Calculated properties

At the HISS level, V_O with added N near the a-SiO2/a-InGaZnO4 interface (0.7 Å deep in a-InGaZnO4, measured from interface 2) (remark: one site in one model; a lower structure may be missing; not checked against measurements) shows a passivation reaction energy referenced to N2 molecules, with the Fermi level at mid-gap of amorphous InGaZnO4 (negative = exothermic) of 2.85 eV and a ΔE of the reaction defect + NH3 → passivated defect + 3/2 H2 at EF = midgap of amorphous InGaZnO4 (ΔE < 0 exothermic) of 4.08 eV.

At the DFT-r2SCAN level, V_O with added N near the a-Al2O3/a-InGaZnO4 interface (2.5 Å deep in a-InGaZnO4, measured from interface 2) (remark: one site in one model; a nearby site is lower; a lower state of another sort isn't counted; a lower structure may be missing; includes a wider rearrangement of the stack; not checked against measurements) shows a passivation reaction energy referenced to N2 molecules, with the Fermi level at mid-gap of amorphous InGaZnO4 (negative = exothermic) of 0.80 eV and a ΔE of the reaction defect + NH3 → passivated defect + 3/2 H2 at EF = midgap of amorphous InGaZnO4 (ΔE < 0 exothermic) of 1.79 eV.

According to HISS, V_O with added N near the a-HfO2/a-In3GaZn2O8 interface (0.0 Å deep in a-HfO2, measured from interface 2) (remark: one site in one model; includes a wider rearrangement of the stack; a lower structure may be missing; not checked against measurements) has a passivation reaction energy referenced to N2 molecules, with the Fermi level at mid-gap of amorphous In3GaZn2O8 (negative = exothermic) of 2.26 eV and a ΔE of the reaction defect + NH3 → passivated defect + 3/2 H2 at EF = midgap of amorphous In3GaZn2O8 (ΔE < 0 exothermic) of 3.49 eV.

According to DFT-r2SCAN, V_O with added N near the a-HfO2/a-InGaZn4O7 interface (0.2 Å deep in a-HfO2, measured from interface 1) (remark: one site in one model; the defect moves or rebonds away from this site; a lower structure may be missing; includes a wider rearrangement of the stack; not checked against measurements) has a passivation reaction energy referenced to N2 molecules, with the Fermi level at mid-gap of amorphous InGaZn4O7 (negative = exothermic) of 4.41 eV and a ΔE of the reaction defect + NH3 → passivated defect + 3/2 H2 at EF = midgap of amorphous InGaZn4O7 (ΔE < 0 exothermic) of 5.40 eV.